DFT results

We ran r2SCAN ΔSCF on the nearest metal to an H on metal at an O vacancy holding one H (charge +1) in amorphous InGaZnO4 of low density (4.75 g/cm³) (remark: not checked against measurements; a learned potential made the glass; some sites include a lasting rearrangement of the glass) and found that its scatter (1σ) of the core-level Ga 2p binding-energy shift (over 12 sites where that is Ga) is 0.29 eV and its scatter (1σ) of the core-level In 3d binding-energy shift (over 7 sites where that is In) is 0.20 eV.